Simulation summary

PBE gives the (110) surface of antifluorite Na2Se (Fm-3m) (9.7 Å film) a surface energy of 0.33 J/m².
LDA predicts that Cu3Al(100) (Pmmn) (6.3 Å thick film) (remark: doubtful: it includes the strain energy of another functional's geometry) has a surface energy of 1.68 J/m².
EAM (force field) predicts that Fe2Ni3(100) (C2/m) (3.6 Å thick film) has a surface energy of 1.71 J/m².
r2SCAN gives NiAl3(010) (C2/m) (6.9 Å thick film) (remark: doubtful: it includes the strain energy of another functional's geometry) a surface energy of 1.29 J/m².
BLYP+D3(BJ) gives CuTe2Br(010) (P21/c) (4.8 Å thick film) (remark: doubtful: it includes the strain energy of another functional's geometry) a surface energy of 0.57 J/m².
PW91 gives fluorite CdF2(111) (15.8 Å thick film) (remark: doubtful: it includes the strain energy of another functional's geometry) a surface energy of 0.33 J/m².
r2SCAN gives the (001) surface of RhCo (C2/m) (3.9 Å film) (remark: doubtful: it includes the strain energy of another functional's geometry) a surface energy of 2.24 J/m².
PBE predicts that δ-TiH2(111) (Fm-3m) (5.1 Å thick film) has a surface energy of 1.27 J/m².